{"compound": "Cu1 K1 O1", "space_group": "I4/mmm", "system": "-1.5% biaxial strain parallel to (001)", "method": "GGA-PBEsol", "minimum optical phonon frequency ω_min at the Γ point (imaginary modes negative) [cm^-1]": 55.95}
{"compound": "Al7 As8 Ga1", "space_group": "P3m1", "method": "GGA-PBEsol", "minimum optical phonon frequency ω_min at the Γ point (imaginary modes negative) [cm^-1]": 32.38, "average lattice thermal conductivity at room temperature [W/(m K)]": 37.08, "in-plane (⊥ c) lattice thermal conductivity at room temperature [W/(m K)]": 41.67, "c-axis phonon thermal conductivity κ_ph at room temperature [W/(m K)]": 27.91, "average lattice thermal conductivity of the isotopically pure crystal at room temperature [W/(m K)]": 37.23}
{"compound": "B8 AlAs", "system": "-2.4% biaxial strain parallel to (0001)", "method": "HSE", "minimum optical phonon frequency ω_min at the Γ point (imaginary modes negative) [cm^-1]": 162.8}
{"compound": "Ge2 Sn3", "space_group": "R3m", "system": "+1.5% biaxial strain parallel to (0001)", "method": "PET-OMAD-S (machine-learned potential)", "minimum optical phonon frequency ω_min at the Γ point (imaginary modes negative) [cm^-1]": 28.41}
{"compound": "Al2 As3 In4 Sb3", "space_group": "P3m1", "method": "MACE-MPA-0 (machine-learned potential)", "minimum optical phonon frequency ω_min at the Γ point (imaginary modes negative) [cm^-1]": 24.40}
{"compound": "Cs1 Na1 Te1", "space_group": "P6̄m2", "method": "PET-OMAD-S (machine-learned potential)", "minimum optical phonon frequency ω_min at the Γ point (imaginary modes negative) [cm^-1]": 44.27, "average lattice thermal conductivity at room temperature [W/(m K)]": 0.518, "in-plane (⊥ c) lattice thermal conductivity at room temperature [W/(m K)]": 0.498, "c-axis phonon thermal conductivity κ_ph at room temperature [W/(m K)]": 0.560, "average lattice thermal conductivity of the isotopically pure crystal at room temperature [W/(m K)]": 0.519}
{"compound": "Cu1 Mo1 Ti1 V1", "space_group": "F4̄3m", "method": "SG4", "minimum optical phonon frequency ω_min at the Γ point (imaginary modes negative) [cm^-1]": 191.2}
{"compound": "Al2 B1 Ga2 Sb5", "space_group": "R3m", "method": "GGA-PBEsol", "minimum optical phonon frequency ω_min at the Γ point (imaginary modes negative) [cm^-1]": 34.46}
{"compound": "Ag5 Ba1", "space_group": "F4̄3m", "method": "PET-OMat-S (machine-learned potential)", "minimum optical phonon frequency ω_min at the Γ point (imaginary modes negative) [cm^-1]": 41.06}
{"compound": "Al3 Rh2 Ti1", "space_group": "P4/mmm", "system": "(001)-plane biaxial strain: +1.5%, cell clamped out of plane", "method": "GGA-PBEsol", "minimum optical phonon frequency ω_min at the Γ point (imaginary modes negative) [cm^-1]": 110.1}
{"compound": "Rb2 Sn1 Sr1 Te4", "space_group": "I4̄2m", "method": "HSE", "minimum optical phonon frequency ω_min at the Γ point (imaginary modes negative) [cm^-1]": 46.69}
{"compound": "As1 Ga1 In1 Sb1", "space_group": "R3m", "method": "GGA-PBEsol", "minimum optical phonon frequency ω_min at the Γ point (imaginary modes negative) [cm^-1]": 29.41}
{"compound": "Cu1 La1 Ni1 Y1", "space_group": "Amm2", "method": "PET-OMat-S (machine-learned potential)", "minimum optical phonon frequency ω_min at the Γ point (imaginary modes negative) [cm^-1]": 88.75}
{"compound": "Ba1 Sr4 Te5", "space_group": "I4/mmm", "method": "r²SCAN", "minimum optical phonon frequency ω_min at the Γ point (imaginary modes negative) [cm^-1]": 29.93, "average lattice thermal conductivity at room temperature [W/(m K)]": 6.195, "in-plane (⊥ c) lattice thermal conductivity at room temperature [W/(m K)]": 7.184, "average lattice thermal conductivity of the isotopically pure crystal at room temperature [W/(m K)]": 6.355}
{"compound": "Nb1 W3", "space_group": "Immm", "method": "GGA-PBEsol", "minimum optical phonon frequency ω_min at the Γ point (imaginary modes negative) [cm^-1]": 153.3}
{"compound": "RbPCl3F", "space_group": "P1", "method": "HSE", "minimum optical phonon frequency ω_min at the Γ point (imaginary modes negative) [cm^-1]": 36.11}
{"compound": "α-Zn₂V₂O₇", "system": "+1% biaxial strain parallel to (001)", "method": "GGA-PBEsol", "minimum optical phonon frequency ω_min at the Γ point (imaginary modes negative) [cm^-1]": 74.16, "average ε_∞": 4.429, "long-wavelength index of refraction (isotropic average)": 2.105}
{"compound": "Fe2 Mn1 Si1", "space_group": "Fm3̄m", "system": "-0.8% biaxial strain parallel to (110)", "method": "r²SCAN", "minimum optical phonon frequency ω_min at the Γ point (imaginary modes negative) [cm^-1]": 261.7}
{"compound": "Ag2 Hg2 La1 Mg1", "space_group": "P3̄m1", "method": "HSE", "minimum optical phonon frequency ω_min at the Γ point (imaginary modes negative) [cm^-1]": 32.75}
{"compound": "Cl6 Li2 Ti1", "space_group": "R3̄", "method": "SevenNet-l3i5+D3(BJ) (machine-learned potential)", "minimum optical phonon frequency ω_min at the Γ point (imaginary modes negative) [cm^-1]": 97.97}
{"compound": "beta-Si₃N₄", "space_group": "P6₃/m", "system": "[0001], [112̄0] shear strain component = +2.25%", "method": "r²SCAN", "minimum optical phonon frequency ω_min at the Γ point (imaginary modes negative) [cm^-1]": 185.1}
{"compound": "Au2 Cs1 K2 Rb1 Sb2", "space_group": "Pm", "system": "-1.5% biaxial strain parallel to (001)", "method": "GGA-PBEsol", "minimum optical phonon frequency ω_min at the Γ point (imaginary modes negative) [cm^-1]": 27.53}
{"compound": "Cu2 In1 O2 Sc1 Te2", "space_group": "P4mm", "method": "r²SCAN", "minimum optical phonon frequency ω_min at the Γ point (imaginary modes negative) [cm^-1]": 12.87}
{"compound": "PtCu3", "space_group": "Pm-3m", "system": "+2.4% biaxial strain in the (001) plane, other dimensions held", "method": "SevenNet-0 (machine-learned potential)", "minimum optical phonon frequency ω_min at the Γ point (imaginary modes negative) [cm^-1]": 94.38}